ZrSnS4, sheet; DFT-LDA; ionisation energy: 6.76 eV
CaBa2B2Se5S [P1, no. 1]; HSE06 hybrid DFT; formation energy per atom: -1.34 eV/atom
Al2MgGeN4 [I-42m, no. 121], (100) surface plane, 11.3 Å thin film; r2SCAN meta-GGA; specific surface energy: 3.83 J m⁻²
BiVLu2O8 [I-4, no. 82]; GGA-PBEsol; formation energy per atom: -2.50 eV/atom